Simulation summary

- Ag2GeHgSe2Te2 [Fmm2, No. 42]: PET-OMAD-S (machine-learned potential) lowest optical phonon at the zone centre (negative if imaginary) 15.90 cm⁻¹
- CsFeH6MgRb [P3m1, No. 156]: r2SCAN formation energy -0.29 eV per atom
- Cu2MgSr [P6_3/mmc, No. 194], neutral Cu_i, supercell of 32 atoms: r2SCAN density of states within about 0.4 eV of the Fermi level 0.447 states/eV per atom
- Mo5Nb2V5 [C2/m, No. 12], neutral v_V (next to 6 Mo, 4 Nb and 4 V), supercell of 36 atoms: HSE06 density of states within about 0.4 eV of the Fermi level 0.757 states/eV per atom
- Nb4GaGe [P4/mcc], (101) surface, 6.0 Å film: r²SCAN+SOC (remark: doubtful: it includes the strain energy of another functional's geometry) surface energy 2.24 J/m²
- YScInAl [F-43m]: r²SCAN+SOC formation energy -0.49 eV per atom
- AlInTe3(100) slab [P2_1/c, No. 14], 12.4 Å thick film: PBEsol+D3(BJ) (remark: doubtful: it includes the strain energy of another functional's geometry) surface energy 0.42 J/m²
- MnSnTe4Tl2(100) slab [I-42m, No. 121], 4.2 Å thick film: HSE06 (remark: not the ground state) net magnetic moment 0.62 μB per atom
- V2CS [R-3m], neutral C vacancy, 28-atom cell, from the pure elements: PBEsol formation energy 2.32 eV
- InNZr2 [Cmcm, No. 63]: TASK density of states within about 0.2 eV of the Fermi level 0.504 states/eV per atom
- Cu3GaLa2 [Fmmm, No. 69], neutral La_Ga, supercell of 36 atoms: LDA density of states within about 0.4 eV of the Fermi level 0.852 states/eV per atom
- AgAuCl6Fr2(100) slab [I4/mmm, No. 139], 3.6 Å thick film: r²SCAN+rVV10 ionization potential 6.34 eV
- NbW3 [Fm-3m, No. 225]: PET-OMAD-S (machine-learned potential) shear modulus (Hill average) 98.28 GPa, Young's modulus (Hill average) 261.6 GPa, elastic constant C11 392.5 GPa, elastic constant C12 190.0 GPa, elastic constant C44 96.37 GPa, Poisson's ratio (Hill average) 0.331
- AlC3Ta2Zr2 [P3m1, No. 156], Ge_C (site 4 of 6), sublattice concentration 1/24: optPBE-vdW density of states within about 0.4 eV of the Fermi level 0.362 states/eV per atom
- BeZn4Te5 [R3m], Ga substituting for Zn (site 3 of 4), 1 in 16: vdW-DF2 (remark: doubtful: the moment doesn't fit the electron count, so bands are partly filled on this k-mesh) net spin moment of the cell 0.574 μB, largest spin moment on one atom 0.118 μB
- KIrF6 [R-3m], (11-20) surface, 15.2 Å film: mBEEF ionization potential 7.68 eV